First-principles data

When L21 TaFe2Al is calculated with GGA-PBEsol (remark: without LO-TO splitting), the highest optical phonon frequency at Γ is 346 cm⁻¹.